According to r2SCAN ΔSCF, the Ge(Si)–Te(Si) pair in diamond cubic Si (charge +2, atom: Te with 3 Si at 2.61 to 2.62 Å and 1 Ge at 2.69 Å, part of the defect) (remark: such values missed their lab check, which had only other elements; one k-point can split like atoms by about 0.3 eV) has a Te 3d XPS chemical shift vs. Te on the Si site (q = +2) of -0.09 eV, a Te 3d BE shift due to initial-state effects, relative to the Te-on-Si defect at q = +2 of -0.08 eV and a final-state component of the Te 3d CLS (vs. Te_Si with q = +2) of -0.01 eV.